Within r2SCAN+rVV10, the band of the Si-H stretch of SiH bonded to three Si (3 modes per cell) at the reacting site before the step SiHCl3(g) → SiCl3* + H* (at two bonded surface atoms (bare Si and bare Si)) on H-terminated Si(110) (apart from the reaction site) (computational cell 1.3 nm² in area) (remark: not checked against measurements; this method's intensities are noisy on Si and Ge, and weak ones by twofold or more) is found to have an infrared intensity (per cell, field normal to the surface) of 31 km/mol.